Computed values

We ran r2SCAN meta-GGA on an O atom (bonded to 1 In, 1 Ga and 1 Zn; 2.66 Å from the defect) at an O vacancy holding one H (charge -1; as H on metal; the missing O was bonded to 2 In and 1 Ga; nearest metals Ga at 1.9 Å, In at 2.0 Å, In at 2.2 Å, Zn at 3.3 Å and Zn at 3.4 Å) in low-density non-crystalline InGaZnO4 (mass density 4.75 g/cm³) (remark: not checked against measurements; a learned potential made the glass; the structure isn't a minimum in HSE06; metals trap two of the electrons, and in HSE06 such forms are almost never as stable as charge +1; without the cell's charged background, about 0.2 eV higher per unit of positive charge; with the core hole its sign may differ) and found that its initial-state ΔBE(O 1s) vs. the O mean in the defect-free film is -0.41 eV and its initial-state O 1s core-level binding energy shift relative to the same atom in the defect-free structure is -0.17 eV.